Computed values

Task: estimate the r2SCAN result for neutral B at an interstitial site (B_i) in W2C in P-31m (27-atom cell, W-rich) (remark: doubtful: it includes the strain energy of another functional's geometry).
Answer: energy of formation 0.73 eV

Task: estimate the PBE result for a (11-20) slab of PtNiSi in P3m1 (7.8 Å film).
Answer: mean nearest-neighbour (NN) spacing 2.314 angstrom, distance between the top and bottom atomic planes of the slab 5.947 angstrom and shortest nearest-neighbor distance 2.243 angstrom

Measurements on bulk HfO2 (amorphous) find a band gap of 5.7 eV (electron energy loss spectroscopy).
Q: What does HSE06@PBE give for a (100) slab of HfO2 in P4_2/nmc (10.8 Å film)?
A: The computed bandgap is 5.52 eV.

Q: What does HSE06@PBE give for ordered InSe0.75S0.25 in C2/m?
A: The computed smallest direct gap is 1.178 eV.

Q: What does PBEsol give for the (11-20) surface of Au2AlSn in P-6m2 (4.1 Å film)?
A: The near-Fermi-level density of states (DOS, window half-width ≈ 0.2 eV) is 0.406 states/eV per atom.

Task: estimate the PBEsol result for GeSi2N4 in I4_1/amd.
Answer: computed max. energy gap near EF 3.150 eV and computed electronic gap between occupied and empty levels 3.150 eV

Task: estimate the PBEsol result for a slab model of the (001) surface of ZrC (about 9 Å thick, with Ti for the outermost Zr).
Answer: work function φ 4.75 eV

Q: What does MACE-MPA-0 (machine-learned potential) give for a neutral P monovacancy (VP) (site 5 of 8) in In2GaAlP4 in Cm (32-atom cell, from the pure elements)?
A: The energy of formation is 1.82 eV.

Q: What does r2SCAN give for the (11-20) surface of InAuPdSn in P3m1 (8.4 Å film) (remark: doubtful: it includes the strain energy of another functional's geometry)?
A: The γ_surf is 0.91 J/m2.

Q: What does optB88-vdW give for a slab model of the (110) surface of ScNbGa2 (about 8 Å thick)?
A: The near-Fermi-level density of states (DOS, window half-width ≈ 0.2 eV) is 0.764 states/eV per atom.

Task: estimate the PBE result for a (110) slab of fluorite-type NiSi2 (17.3 Å film).
Answer: mean nearest-neighbour (NN) spacing 2.329 angstrom, distance between the top and bottom atomic planes of the slab 15.44 angstrom and shortest nearest-neighbor distance 2.274 angstrom

Q: What does PBEsol give for the (0001) surface of AlGaO3 in R-3 (4.4 Å film)?
A: The γ_surf is 1.21 J/m2.

Q: What does PBE give for Nb2CN in P3m1?
A: The near-Fermi-level density of states (DOS, window half-width ≈ 0.2 eV) is 0.698 states/eV per atom.

Task: estimate the PBE result for neutral H at an interstitial site (H_i) in ordered Sn0.125Si0.875C in Pm (32-atom cell).
Answer: computed max. energy gap near EF 1.823 eV and computed electronic gap between occupied and empty levels 0.000 eV

Task: estimate the PBE+D3(BJ) result for a 2D form of WPI in P6_3mc (1 layer).
Answer: work function φ 3.02 eV

Task: estimate the PBE result for a (110) film of HfVO4 (about 7 Å thick ({100} on the underlying tetragonal axes), with Se for the outermost O).
Answer: mean nearest-neighbour (NN) spacing 2.045 angstrom, vertical height h between the lowest and highest atoms 8.228 angstrom and first-neighbor distance from a substitutional site to the film's host atoms 2.406 angstrom